Calculated properties

formula; case; functional; remark; barrier height for the reverse reaction [eV]
amorphous SiO₂ with 1.4 free OH per nm²; ligand transfer O* + GeF4 → O-GeF3* + F*, which hands F to a top Si atom (originally bonded to 4 O), in-plane supercell area: 1.45 nm2; ωB97M-V//r²SCAN+rVV10; "not checked against measurements; a higher saddle may lie on the way; one patch of a glass that a learned potential made; the saddle covers only a later part of the step; the saddle covers only part of the step; the site is in a strained three-membered ring; the surface is metastable, as it has a lower form"; 2.01